{"compound": "bare Pt(111)", "system": "surface Pt atom (bonded to 9 Pt, and to C of the adsorbate; 0.1 Å above the adsorbate-free surface's top heavy atom; one of 2 alike) beside intact adsorbed acetylacetone (enol), coverage 0.94 per nm²", "method": "PBEsol ΔSCF on r2SCAN+rVV10 geometries", "remark": "its lab check passed, but had no case like this", "binding energy of the Pt 4f7/2 photoemission line (zero at the Fermi level, calibrated using one measured line) [eV]": 71.26, "Pt 4f7/2 core-level shift with respect to the substrate line [eV]": 0.19}